Calculated properties

Calculations on Amm2 BaTiO3(100) on Pm-3m KHgF3(100) with r2SCAN+rVV10 with HSE06 band edges yield a VBO (BaTiO3 relative to KHgF3) of -0.120 eV and a CBO (BaTiO3 relative to KHgF3) of 1.23 eV. Calculations on a rhombohedral Ca2PI(0001)/rhombohedral Al2O3(0001) heterostructure with r2SCAN+rVV10 with HSE06 band edges yield a VBO (Ca2PI relative to Al2O3) of 1.40 eV and a CBO (Ca2PI relative to Al2O3) of -4.47 eV. Calculations on P-3m1 MgI2(0001) on P21/c Bi2O3(10-1) with r2SCAN+rVV10 with HSE06 band edges yield a VBO (MgI2 relative to Bi2O3) of -1.37 eV and a CBO (MgI2 relative to Bi2O3) of -0.289 eV. With r2SCAN+rVV10 with HSE06 band edges, we obtain for a rhombohedral Ba3As2O8(0001)/anosovite-type Ta3N5(110) heterostructure a VBO (Ba3As2O8 relative to Ta3N5) of -2.85 eV and a CBO (Ba3As2O8 relative to Ta3N5) of 1.18 eV. Calculations on a monoclinic Ba2TiO4(001)/orthorhombic ZnSb(001) heterostructure with r2SCAN+rVV10 with HSE06 band edges yield a VBO (Ba2TiO4 relative to ZnSb) of -2.53 eV and a CBO (Ba2TiO4 relative to ZnSb) of 2.57 eV. With r2SCAN+rVV10 with HSE06 band edges, we obtain for F-43m ZnS(110) on R-3 Y6WO12(01-12) a VBO (ZnS relative to Y6WO12) of 1.68 eV and a CBO (ZnS relative to Y6WO12) of 0.665 eV. Calculations on a skutterudite IrAs3(110)/tetragonal CuInSe2(110) heterostructure with r2SCAN+rVV10 with HSE06 band edges yield a VBO (IrAs3 relative to CuInSe2) of 1.01 eV and a CBO (IrAs3 relative to CuInSe2) of 0.993 eV. Calculations on Fm-3m NaH(100) on Pm-3m Ca3BiN(100) with r2SCAN+rVV10 with HSE06 band edges yield a VBO (NaH relative to Ca3BiN) of -3.16 eV and a CBO (NaH relative to Ca3BiN) of 1.02 eV. With r2SCAN+rVV10 with HSE06 band edges, we obtain for a polar orthorhombic ZrO2(110)/rhombohedral AlF3(01-12) heterostructure a VBO (ZrO2 relative to AlF3) of 2.98 eV and a CBO (ZrO2 relative to AlF3) of -2.26 eV. Calculations on F-43m GaN(110) on Pnma GeSe(100) with r2SCAN+rVV10 with HSE06 band edges yield a VBO (GaN relative to GeSe) of -1.62 eV and a CBO (GaN relative to GeSe) of 0.0482 eV. Calculations on a rhombohedral KErS2(0001)/α-CaF2(111) heterostructure with r2SCAN+rVV10 with HSE06 band edges (remark: 4f levels left out) yield a VBO (KErS2 relative to CaF2) of 7.37 eV and a CBO (KErS2 relative to CaF2) of 1.08 eV. With r2SCAN+rVV10 with HSE06 band edges, we obtain for a cubic KZnF3(100)/cubic Si(110) heterostructure, lattice match 2 a VBO (KZnF3 relative to Si) of -2.69 eV and a CBO (KZnF3 relative to Si) of 2.57 eV. With r2SCAN+rVV10 with HSE06 band edges, we obtain for a hexagonal AgCoO2(10-10)/orthorhombic RuAs2(001) heterostructure a VBO (AgCoO2 relative to RuAs2) of -1.29 eV and a CBO (AgCoO2 relative to RuAs2) of 0.506 eV. With r2SCAN+rVV10 with HSE06 band edges, we obtain for an orthorhombic GeF2(100)/orthorhombic NdRhO3(100) heterostructure (remark: 4f levels left out) a VBO (GeF2 relative to NdRhO3) of -0.723 eV and a CBO (GeF2 relative to NdRhO3) of 2.16 eV. Calculations on F-43m InAs(110) on F-43m CdS(110) with r2SCAN+rVV10 with HSE06 band edges yield a VBO (InAs relative to CdS) of 1.39 eV and a CBO (InAs relative to CdS) of -0.434 eV. With r2SCAN+rVV10 with HSE06 band edges, we obtain for a β-TeO3(01-12)/NaCl-type KI(100) heterostructure a VBO (TeO3 relative to KI) of -1.47 eV and a CBO (TeO3 relative to KI) of -3.03 eV.